First-principles data

HSE06 run on trigonal IrGe4 (P3121), uniaxially strained by +1% along [11-20] finished: density of electronic states g(E) within roughly 0.4 eV on either side of the Fermi level = 0.159 states/eV per atom, energy difference ΔE with respect to the unstrained lattice = 0.813 meV atom⁻¹, uniaxial stress (tension positive) = 1.548 GPa
vdW-DF-cx run on triclinic TaNbS4 (P1) finished: density of electronic states g(E) within roughly 0.4 eV on either side of the Fermi level = 0.651 states/eV per atom
GGA-PBEsol run on In9Al3O2 (P-3m1) finished: density of electronic states g(E) within roughly 0.4 eV on either side of the Fermi level = 0.392 states/eV per atom
HSEsol run on orthorhombic PuIn2 (Cmmm), under biaxial strain of +2.25% in the (100) plane, other dimensions fixed (remark: not the ground state) finished: density of electronic states g(E) within roughly 0.4 eV on either side of the Fermi level = 0.443 states/eV per atom